{"compound": "Al1 As3 B1 Ga1", "space_group": "Cm, #8", "method": "SevenNet-0 (machine-learned potential)", "remark": "without LO-TO splitting", "highest zone-center phonon [cm⁻¹]": 573}